With HSE06, we obtain for B₂V₃(101) [No. 127] (film 5.3 angstroms in thickness) a density of states N(E) averaged over approximately E_F ± 0.2 eV of 0.387 states/eV per atom.